Task: estimate the LDA result for the (001) surface of CrAl12 (Im-3) (11.2 Å film) (remark: doubtful: it includes the strain energy of another functional's geometry).
Answer: surface energy 1.45 J/m2

Task: estimate the PBEsol result for the (0001) facet of hexagonal Tb2O3 (thickness t = 17.3 Å).
Answer: surface energy 0.88 J/m2

Q: What does r²SCAN give for the (010) surface of IrCoNiAl3 (Amm2) (4.1 Å film)?
A: The surface energy is 2.09 J/m2.

Task: estimate the PBEsol result for the (10-10) facet of Zr2VCo3 (P63/mmc, #194) (thickness t = 8.7 Å).
Answer: surface energy 2.52 J/m2